First-principles data

Q: What does r2SCAN+rVV10 give for Fm-3m ThSe(100) on Pm-3m FeCo(110)?
A: The ideal work of separation is 2.35 J m-2, the minimum interfacial distance is 2.54 Å and the ΔΦ (film relative to the substrate) is -2.24 eV.

Task: estimate the r2SCAN+rVV10 result for the MgGeN2(010)/WSe2(0001) interface.
Answer: ideal work of separation 0.355 J m-2, minimum interfacial distance 3.06 Å and dipole-induced potential shift at the interface 0.133 eV

Q: What does r2SCAN+rVV10 give for the WS2(0001)/hexagonal CuAlO2(10-10) interface?
A: The ideal work of separation is 0.391 J m-2, the minimum interfacial distance is 2.98 Å and the dipole-induced potential shift at the interface is 0.0869 eV.

Q: What does r2SCAN+rVV10 give for Fm-3m Co(110) on P-4m2 AlInAs2(100) [zincblende (110)] (remark: this method failed a lab check: work of separation)?
A: The ideal work of separation is 2.78 J m-2.